Calculations on the B20 CoSi(001) / 7 atomic planes of N-terminated rock-salt TiN(111) / B20 CoSi(001) junction (listed from the bottom up, matched at 5:12:5 surface cells, strained by up to 2.4%, each crystal's close-packed rows turned from the last one's by 7° then 7°) with RPBE (remark: the same calculation in r2SCAN missed its lab check; an idealized interface) yield a lower-interface work of adhesion, CoSi/TiN of 1.06 J/m2.
Calculations on the N-terminated rock-salt TaN(111) / MnP-type NiSi(010) junction (listed from the bottom up, matched at 10:3 surface cells, strained by up to 1.7%, each crystal's close-packed rows turned from the last one's by 7°) with r²SCAN (remark: this method missed its lab check; an idealized interface; a layer is distorted or partly rebuilt; counted to the lower form of the bare face) yield a work of adhesion Wad of the TaN (lower)/NiSi (upper) interface of 1.60 J/m2.
Calculations on the N-terminated rock-salt TaN(111) / fcc Ir(111) junction (listed from the bottom up, matched at 3:4 surface cells, strained by up to 0.5%, each crystal's close-packed rows turned from the last one's by 30°) with PBEsol (remark: the same calculation in r2SCAN missed its lab check; an idealized interface; a layer is distorted or partly rebuilt; counted to the lower form of the bare face) yield a work of adhesion Wad of the TaN (lower)/Ir (upper) interface of 2.85 J/m2.
With RPBE, we obtain for the bcc W(110)/N-terminated rocksalt TaN(111)/bcc W(110) heterostructure with a TaN thickness of 7 atomic planes (listed from the bottom up, matched at 6:5:6 surface cells, strained by up to 1.3%, each crystal's close-packed rows turned from the last one's by 19° then 19°) (remark: the same calculation in r2SCAN missed its lab check; an idealized interface) an adhesion energy Wad between the bottom W and the TaN film of 1.95 J/m2.